Within DFT-r2SCAN, monoclinic ZnHg₃Ge₂Te₈ in C2 is found to have an energy of mixing from Hg2GeTe4 and Zn2GeTe4 in the I-4 structure of 9.261 meV/atom.